{"compound": "(11-20) SnSiGe2 surface", "space_group": "R3m", "system": "8.2 Å film, hydrogen-capped", "method": "PBEsol", "film thickness t between the outermost non-hydrogen atom centers [angstrom]": 6.412, "smallest separation between two non-hydrogen atoms [angstrom]": 2.397}
{"compound": "SnSi2Ge3", "space_group": "I-4m2", "system": "(100) surface, 8.1 Å film, hydrogen-capped", "method": "r²SCAN", "film thickness t between the outermost non-hydrogen atom centers [angstrom]": 6.217, "smallest separation between two non-hydrogen atoms [angstrom]": 2.382}
{"compound": "SnGe", "space_group": "Pmma", "system": "(001) surface, 6.3 Å film, hydrogen-capped", "method": "PBE", "film thickness t between the outermost non-hydrogen atom centers [angstrom]": 4.388, "smallest separation between two non-hydrogen atoms [angstrom]": 2.578}
{"compound": "lonsdaleite (C)", "space_group": "P63/mmc", "system": "(0001) surface, 6.2 Å film, hydrogen-capped", "method": "PBEsol", "film thickness t between the outermost non-hydrogen atom centers [angstrom]": 4.642, "smallest separation between two non-hydrogen atoms [angstrom]": 1.525}
{"compound": "(110) zinc-blende SiC surface", "system": "10.9 Å film, hydrogen-capped", "method": "PBE", "film thickness t between the outermost non-hydrogen atom centers [angstrom]": 9.259, "smallest separation between two non-hydrogen atoms [angstrom]": 1.875}
{"compound": "(110) zinc-blende SiGe surface", "space_group": "F-43m", "system": "9.9 Å film, hydrogen-capped", "method": "PBE", "film thickness t between the outermost non-hydrogen atom centers [angstrom]": 7.868, "smallest separation between two non-hydrogen atoms [angstrom]": 2.410}
{"compound": "(10-10) Ge3Sn surface", "space_group": "P-3m1", "system": "14.4 Å film, hydrogen-capped", "method": "PBEsol", "film thickness t between the outermost non-hydrogen atom centers [angstrom]": 13.38, "smallest separation between two non-hydrogen atoms [angstrom]": 2.439}
{"compound": "gray tin (Sn)", "system": "(110) face, 9.5 Å film, hydrogen-capped", "method": "LDA", "film thickness t between the outermost non-hydrogen atom centers [angstrom]": 6.751, "smallest separation between two non-hydrogen atoms [angstrom]": 2.778}
{"compound": "(10-11) hexagonal-diamond Ge surface", "space_group": "P63/mmc", "system": "17.1 Å film, hydrogen-capped", "method": "PBE", "film thickness t between the outermost non-hydrogen atom centers [angstrom]": 16.88, "smallest separation between two non-hydrogen atoms [angstrom]": 2.467}
{"compound": "(11-20) SnSi3 surface", "space_group": "R3m", "system": "4.0 Å film, hydrogen-capped", "method": "PBEsol", "film thickness t between the outermost non-hydrogen atom centers [angstrom]": 2.114, "smallest separation between two non-hydrogen atoms [angstrom]": 2.342}
{"compound": "(100) Si3Ge2Sn surface", "space_group": "Imm2", "system": "4.1 Å film, hydrogen-capped", "method": "PBE", "film thickness t between the outermost non-hydrogen atom centers [angstrom]": 2.144, "smallest separation between two non-hydrogen atoms [angstrom]": 2.349}
{"compound": "(11-20) R8 Si surface", "space_group": "R-3", "system": "7.1 Å film, hydrogen-capped", "method": "PBE", "film thickness t between the outermost non-hydrogen atom centers [angstrom]": 6.705, "smallest separation between two non-hydrogen atoms [angstrom]": 2.322}
{"compound": "(100) Si3CGe2 surface", "space_group": "I-4m2", "system": "3.7 Å film, hydrogen-capped", "method": "PBEsol", "film thickness t between the outermost non-hydrogen atom centers [angstrom]": 2.688, "smallest separation between two non-hydrogen atoms [angstrom]": 1.982}
{"compound": "GeSi3", "space_group": "P2/m", "system": "(001) surface, 6.7 Å film, hydrogen-capped", "method": "PBEsol", "film thickness t between the outermost non-hydrogen atom centers [angstrom]": 4.385, "smallest separation between two non-hydrogen atoms [angstrom]": 2.335}
{"compound": "(11-20) Si3GeSn2 surface", "space_group": "P3m1", "system": "6.3 Å film, hydrogen-capped", "method": "PBE", "film thickness t between the outermost non-hydrogen atom centers [angstrom]": 4.271, "smallest separation between two non-hydrogen atoms [angstrom]": 2.351}
{"compound": "(100) Ge4Si surface", "space_group": "C2/m", "system": "17.1 Å film, hydrogen-capped", "method": "LDA", "film thickness t between the outermost non-hydrogen atom centers [angstrom]": 15.87, "smallest separation between two non-hydrogen atoms [angstrom]": 2.370}
{"compound": "(100) SiSn surface", "space_group": "Imm2", "system": "4.2 Å film, hydrogen-capped", "method": "PBEsol", "film thickness t between the outermost non-hydrogen atom centers [angstrom]": 2.417, "smallest separation between two non-hydrogen atoms [angstrom]": 2.334}
{"compound": "(010) GeSi7 surface", "space_group": "Cmm2", "system": "4.7 Å film, hydrogen-capped", "method": "PBE", "film thickness t between the outermost non-hydrogen atom centers [angstrom]": 3.392, "smallest separation between two non-hydrogen atoms [angstrom]": 2.364}